Calculated properties

## carborundum (No. 6)
DFT-PBE results
calculated band gap: 0.00 eV
experiment: SiC (hexagonal, P63mc): band gap = 3.26 eV